Simulation summary

monoclinic HfO2 (P21/c), Ni_i center, charge +3, spin 1/2, about C1 symmetry, nucleus: Ni with 4 O at 1.83 Å and 2 Hf at 2.56 to 2.61 Å, part of the defect and with the most spin by r²SCAN on HSE06 geometries => Voronoi spin population of the atom 0.853 electrons
beta-N4Si3, Pt_i center, charge -1, spin 1/2, about C3h symmetry, nucleus: Si with 4 N at 1.73 to 1.74 Å, 6.06 Å from the atom with the most spin, mean of 6 alike by HSE06 (remark: this charge is never the stable one) => Voronoi spin population of the atom 0.000 electrons
diamond cubic Si (Fd-3m), Al on Si's site next to Au on Si's site, charge +1, spin 1/2, about Cs symmetry, nucleus: Si with 4 Si at 2.35 to 2.36 Å, 3.74 Å from the atom with the most spin, mean of 2 alike by PBEsol on HSE06 geometries => Voronoi spin population of the atom 0.026 electrons
ordered Hf0.5Zr0.5O2 (Pc), Cu_Hf center, polar orthorhombic phase, Hf and Zr in alternate (001) planes, charge +2, spin 3/2, about C1 symmetry, nucleus: Cu with 4 O at 1.80 to 1.87 Å, part of the defect, 2.78 Å from the atom with the most spin by HSE06 (remark: a lower, rearranged state exists) => Voronoi spin population of the atom 0.000 electrons, site-projected net spin of s character (PAW sphere) -0.001 electrons, N_p↑ − N_p↓ in the atom's PAW sphere -0.001 electrons, atomic d spin population ρ_d (PAW sphere) 0.002 electrons
alpha-Al2O3 (R-3c), As on Al's site, charge +1, spin 1/2, about C3 symmetry, nucleus: Al with 6 O at 1.85 to 1.97 Å, 3.54 Å from the atom with the most spin, mean of 3 alike by DD-PBE0 on HSE06 geometries (remark: this charge is never the stable one) => Voronoi spin population of the atom 0.002 electrons
hexagonal La2O3 (P-3m1), vacancy of O next to interstitial H, charge -2, spin 3/2, on the O site with 4 La at a mean 2.39 Å, about C3v symmetry, nucleus: O with 4 La at 2.31 to 2.46 Å, 2.41 Å from the atom with the most spin, mean of 3 alike by r²SCAN on HSE06 geometries (remark: the ground state is unsure) => Voronoi spin population of the atom 0.133 electrons
α-quartz O2Si (P3221), Re_Si center, charge -1, spin 2, about C2 symmetry, nucleus: Re with 4 O at 1.95 to 1.98 Å, part of the defect and with the most spin by PBEsol on HSE06 geometries (remark: the ground state is unsure) => Voronoi spin population of the atom 3.015 electrons
4H-SiC (P63mc), Mg on Si's site, 4H polytype, charge -1, spin 1/2, on the quasi-cubic site of Si, about Cs symmetry, nucleus: C with 4 Si at 1.88 to 1.90 Å, 2.88 Å from the atom with the most spin, mean of 2 alike by r²SCAN on HSE06 geometries => Voronoi spin population of the atom 0.063 electrons